Calculated properties

Task: estimate the r2SCAN with HSE06 band edges result for WIr on α-Ga2O3(11-20) (remark: this method failed its lab check).
Answer: electron barrier 0.82 eV and hole barrier 3.81 eV

Task: estimate the r2SCAN with HSE06 band edges result for a Ru₂B₃/GaAs (110) Schottky contact (remark: this method failed its lab check).
Answer: electron barrier 0.47 eV and hole barrier 0.76 eV

Q: What does r2SCAN+rVV10 with HSE06 band edges give for a Co₂Si (001)/MoSe₂ (0001) Schottky contact (remark: this method failed a lab check: a barrier's change between two metals on one substrate)?
A: The electron barrier is 0.70 eV and the hole barrier is 0.71 eV.

Task: estimate the r2SCAN+rVV10 with HSE06 band edges result for a ScPt (110)/Ag₂SiO₃ (010) Schottky contact (remark: this method failed a lab check: a barrier's change between two metals on one substrate).
Answer: electron barrier 0.37 eV and hole barrier 1.65 eV

Task: estimate the DFT-HSE06 result for S in place of Ge or Si at the interface of Ti5Si3(0001) on Si0.5Ge0.5(111) (1.88×10¹⁴ per cm²) (remark: another sort of site lies lower; a lone dopant may differ; an idealized interface; the same calculation in r2SCAN failed its lab check).
Answer: electron barrier 0.57 eV and hole barrier 0.35 eV

Task: estimate the r2SCAN+rVV10 with HSE06 band edges result for a Pd₅B₂ (201)/Zr₃GeO₈ (103) Schottky contact (remark: this method failed a lab check: a barrier's change between two metals on one substrate).
Answer: electron barrier 1.75 eV and hole barrier 3.97 eV

Q: What does r2SCAN with hybrid band edges give for amorphous GeSiO₄/GaN (remark: a learned potential made the glass; this method failed a lab check: barrier for electrons)?
A: The electron barrier is 2.075 eV.

Task: estimate the r2SCAN with hybrid band edges result for amorphous Pr₀.₉Sc₀.₁O₁.₅/single-layer MoS₂ (remark: a learned potential made the glass; this method failed its lab check; 4f levels left out).
Answer: electron barrier 3.476 eV and hole barrier -0.607 eV

Task: estimate the r2SCAN+rVV10 with HSE06 band edges result for a VH₂ (111)/t-HfO₂ (001) Schottky contact (remark: this method failed a lab check: a barrier's change between two metals on one substrate).
Answer: electron barrier 1.81 eV and hole barrier 4.49 eV

Q: What does r2SCAN with HSE06 band edges give for ScAu on CdZnTe2(110) (remark: this method failed its lab check)?
A: The electron barrier is 0.44 eV and the hole barrier is 1.04 eV.

Q: What does r2SCAN with HSE06 band edges give for a TiGe₂/N-terminated diamond (001) Schottky contact (remark: this method failed its lab check)?
A: The electron barrier is 3.21 eV and the hole barrier is 2.09 eV.

Q: What does r2SCAN+rVV10 with HSE06 band edges give for P6/mmm ThIr5(10-10) on P-4m2 Si3Ge(210) [diamond structure (310)] (remark: this method failed a lab check: a barrier's change between two metals on one substrate)?
A: The electron barrier is 0.52 eV and the hole barrier is 0.31 eV.

As measured, Pt on InP has a Schottky barrier for electrons of 0.51 eV (n-type) and a Schottky barrier for holes of 0.72 eV (in air).
Q: What does r2SCAN+rVV10 with HSE06 band edges give for a Pt (111)/InP (111)B Schottky contact (remark: this method failed a lab check: a barrier's change between two metals on one substrate)?
A: The electron barrier is 0.11 eV and the hole barrier is 1.27 eV.

Q: What does r2SCAN+rVV10 with HSE06 band edges give for the Ta (110)–CaO (110) interface?
A: The electron barrier is 1.20 eV.

Task: estimate the r2SCAN+rVV10 with HSE06 band edges result for a Dy (10-11)/CaGa₂As₂ (11-20) Schottky contact (remark: this method failed a lab check: a barrier's change between two metals on one substrate; 4f levels left out).
Answer: electron barrier 0.71 eV and hole barrier -0.31 eV

Q: What does r2SCAN with HSE06 band edges give for a GdB₂/ZnO (0001) Schottky contact (remark: this method failed its lab check; 4f levels left out)?
A: The electron barrier is 0.85 eV and the hole barrier is 1.65 eV.

Q: What does r2SCAN+rVV10 with HSE06 band edges give for I4/mcm Mo5Ge3(110) on Aea2 Si2CN4(100) (remark: this method failed a lab check: a barrier's change between two metals on one substrate)?
A: The electron barrier is 3.06 eV and the hole barrier is 2.70 eV.

Q: What does r2SCAN with HSE06 band edges give for Ti3Ir on AlAs(110) (remark: this method failed its lab check)?
A: The electron barrier is 0.68 eV and the hole barrier is 1.31 eV.

Task: estimate the r2SCAN+rVV10 with HSE06 band edges result for the Pt (001)–SnO2-terminated BaSnO₃ (001) interface.
Answer: electron barrier 0.79 eV

Task: estimate the r2SCAN+rVV10 with HSE06 band edges result for Pm-3m NdHg(100) on Fm-3m MnS(100) (remark: this method failed a lab check: a barrier's change between two metals on one substrate; 4f levels left out).
Answer: electron barrier 0.97 eV and hole barrier 1.85 eV

Task: estimate the r2SCAN+rVV10 with HSE06 band edges result for the 1T-TaS₂/single-layer ZrS₃ contact (remark: this method failed a lab check: a barrier's change between two contacts, against spectra).
Answer: electron barrier 0.656 eV and hole barrier 1.368 eV

Task: estimate the r2SCAN+rVV10 with HSE06 band edges result for a NiSi (111)/cubic ZrO₂ (111) Schottky contact (remark: this method failed a lab check: a barrier's change between two metals on one substrate).
Answer: electron barrier 1.01 eV and hole barrier 3.98 eV

Q: What does r2SCAN+rVV10 with HSE06 band edges give for a MnPt (001)/ZnSiAs₂ (100) Schottky contact (remark: this method failed a lab check: a barrier's change between two metals on one substrate)?
A: The electron barrier is 1.46 eV and the hole barrier is 0.23 eV.

Q: What does r2SCAN with HSE06 band edges give for NiSi2 on AlSb(001) (remark: this method failed a lab check: a barrier's change between two contacts on one III–V crystal; this method failed a lab check: a barrier's change between two nitrides or other such compounds on Si or Ge)?
A: The electron barrier is 0.85 eV and the hole barrier is 0.72 eV.

Task: estimate the r2SCAN+rVV10 with HSE06 band edges result for a NdTe (100)/InAs (110) Schottky contact (remark: this method failed a lab check: a barrier's change between two metals on one substrate; 4f levels left out).
Answer: electron barrier -0.63 eV and hole barrier 0.92 eV

Q: What does r2SCAN with HSE06 band edges give for a WIr/AlP (001) Schottky contact (remark: this method failed its lab check)?
A: The electron barrier is 0.83 eV and the hole barrier is 1.43 eV.

Task: estimate the r2SCAN+rVV10 with HSE06 band edges result for a Ta₂N (10-10)/NaN₃ (01-12) Schottky contact (remark: this method failed a lab check: a barrier's change between two metals on one substrate).
Answer: electron barrier 1.85 eV and hole barrier 3.39 eV

Q: What does r2SCAN+rVV10 with HSE06 band edges give for the Re (0001)–Sc₂O₃ (110) interface?
A: The electron barrier is 2.21 eV.

Q: What does r2SCAN with HSE06 band edges give for an Au₂Bi/Si (111) Schottky contact (remark: this method failed its lab check)?
A: The electron barrier is 0.81 eV and the hole barrier is 0.31 eV.

Q: What does r2SCAN+rVV10 with HSE06 band edges give for the Tl (0001)–La₂SiO₅ (−101) interface?
A: The electron barrier is 2.54 eV.

Task: estimate the r2SCAN with HSE06 band edges result for a Zr₂Ni/InP (001) Schottky contact (remark: this method failed its lab check).
Answer: electron barrier 0.21 eV and hole barrier 1.12 eV

Task: estimate the r2SCAN with HSE06 band edges result for a MoPt₂Si₃/Si (001) Schottky contact (remark: this method failed its lab check).
Answer: electron barrier 0.72 eV and hole barrier 0.40 eV